DFT results

| crystal | symmetry | case | theory | remark | result |
|---|---|---|---|---|---|
| VCo2Ga4 | R-3m | (01-15) surface | r2SCAN | on (01−15), next to Co | r2SCAN activation energy for CH4 dissociation from the gas phase 1.02 eV; transition-state (TS) energy for CH4 splitting at the r2SCAN level 1.02 eV |
| Cu2MgGeTe4 | I-42m | (102) surface | r2SCAN | on (102), C next to Ge, H to Ge and Te | r2SCAN activation energy for CH4 dissociation from the gas phase 1.763 eV; r2SCAN CH4* dissociation barrier 1.85 eV; transition-state (TS) energy for CH4 splitting at the r2SCAN level 1.76 eV |
| Y2Os | Pnma | (001) surface | r2SCAN | on (001), C next to Os and Y, H to Os | r2SCAN activation energy for CH4 dissociation from the gas phase 0.614 eV; r2SCAN CH4* dissociation barrier 0.76 eV; transition-state (TS) energy for CH4 splitting at the r2SCAN level 0.61 eV |
| Sc5O2 | R-3m | (0001) surface | r2SCAN | on (0001), next to Sc | r2SCAN activation energy for CH4 dissociation from the gas phase 0.661 eV; transition-state (TS) energy for CH4 splitting at the r2SCAN level 0.66 eV; E_FS(CH4 dissociation, adjacent fragments, r²SCAN) -1.29 eV |
| Y2Ru(001) surface | Pnma | - | r2SCAN | on (001), C next to Ru and Y, H to Ru | r2SCAN activation energy for CH4 dissociation from the gas phase 0.588 eV; r2SCAN CH4* dissociation barrier 0.74 eV; transition-state (TS) energy for CH4 splitting at the r2SCAN level 0.59 eV |
| CuGa3As2Te2(114) surface | P-4m2 | - | r2SCAN | on (114), C next to Ga, H to As | r2SCAN activation energy for CH4 dissociation from the gas phase 1.665 eV; r2SCAN CH4* dissociation barrier 1.75 eV; transition-state (TS) energy for CH4 splitting at the r2SCAN level 1.66 eV; E_FS(CH4 dissociation, adjacent fragments, r²SCAN) 0.18 eV |
| Y2SiTe(100) surface | I4_1/amd | - | r2SCAN | on (100), C next to Y, H to Si and Y | r2SCAN activation energy for CH4 dissociation from the gas phase 1.116 eV; r2SCAN CH4* dissociation barrier 1.30 eV; transition-state (TS) energy for CH4 splitting at the r2SCAN level 1.12 eV; E_FS(CH4 dissociation, adjacent fragments, r²SCAN) 0.76 eV |
| SmCoGa4(010) surface | Cmcm | - | r2SCAN | on (010), C next to Sm, H to Ga and Sm | r2SCAN activation energy for CH4 dissociation from the gas phase 0.987 eV; r2SCAN CH4* dissociation barrier 1.21 eV; transition-state (TS) energy for CH4 splitting at the r2SCAN level 0.99 eV; E_FS(CH4 dissociation, adjacent fragments, r²SCAN) 0.42 eV |